Formula  Symmetry  Method  Remark  Result
monolayer Bi2Se3 on Os(0001)  -  r2SCAN+rVV10 with HSE06 band edges  the sheet didn't stay whole; this method failed a lab check: a barrier's change between two contacts, against spectra  φ_Bp 1.24 eV
SrMg (110) (Pm-3m)/ZrCoBi (110) (F-43m)  -  r2SCAN+rVV10  -  smallest cross-interface atomic separation 3.01 angstrom; interface dipole barrier -0.882 eV
CdGeN2  Pna21  r²SCAN  -  formation energy per atom -0.11 eV per atom
MgF2 (110) (P4_2/mnm)/SiC2N4 (110) (Pn-3m)  -  r2SCAN+rVV10  -  work of separation 0.139 J/m²; smallest cross-interface atomic separation 2.19 angstrom; interface dipole barrier 2.38 eV
bilayer with WSTe on top of WSeTe  -  HSE06 with r2SCAN's spin-orbit shift  -  theoretical bandgap of WSeTe 1.49 eV; theoretical bandgap of WSTe 1.65 eV
Ca2Ga2O5 (010) (Ima2)/NaMgF3 (001) (Pnma)  -  r2SCAN+rVV10 with HSE06 band edges  -  valence band lineup (Ca2Ga2O5 measured from NaMgF3) 3.38 eV; conduction band lineup (Ca2Ga2O5 measured from NaMgF3) -2.23 eV
Cr(110) on ZrO2(100) (polar orthorhombic hafnia structure)  -  r2SCAN+rVV10  this method failed a lab check: a work of adhesion's change between two substrates  work of separation 2.20 J/m²; adhesion energy W_ad (capped at twice the metal's surface energy) 2.20 J/m²; equilibrium wetting angle θ_eq 107 deg
ordered Ta0.5Nb0.5Te2  P1  r2SCAN+rVV10  -  G-modulus 26 GPa; E 65 GPa
ThSe (100) (Fm-3m)/TiN (100) (Fm-3m)  -  r2SCAN+rVV10  -  work of separation 1.35 J/m²; smallest cross-interface atomic separation 2.55 angstrom; work function of ThSe minus that of TiN -0.143 eV
In4Se3 (010) (Pnnm)/SrSnO3 (010) (Pnma)  -  r2SCAN+rVV10 with HSE06 band edges  -  valence band lineup (In4Se3 measured from SrSnO3) 3.13 eV; conduction band lineup (In4Se3 measured from SrSnO3) 0.177 eV
SrZnF4 (101) (I4_1/a)/CuInS2 (101) (I-42d)  -  r2SCAN+rVV10  -  work of separation 1.03 J/m²; smallest cross-interface atomic separation 2.13 angstrom; interface dipole barrier -0.225 eV
SrNbO3 (010) (Pnma) on top of MoSe2 (0001) (P6_3/mmc)  -  r2SCAN+rVV10 with HSE06 band edges  this method failed a lab check: a barrier's change between two metals on one substrate  φ_Bn 0.457 eV; φ_Bp 0.945 eV
In0.1875Al0.8125P/MgS0.8125Se0.1875 on GaAs(110)  -  HSE06 with spin–orbit coupling  this method failed a lab check: barrier for electrons  conduction band lineup (MgS0.8125Se0.1875 measured from In0.1875Al0.8125P) 0.379 eV
Na (100) (Im-3m)/PtO2 (110) (Pnnm)  -  r2SCAN+rVV10  this method failed a lab check: work of separation  work of separation 3.15 J/m²
Ca (100) (Fm-3m)/Ca3BN3 (110) (P4/mmm)  -  r2SCAN+rVV10  -  smallest cross-interface atomic separation 2.37 angstrom; interface dipole barrier 1.33 eV
ordered Mn3Ge0.5Si0.5  P4/mmm  r²SCAN  -  formation energy per atom -0.22 eV per atom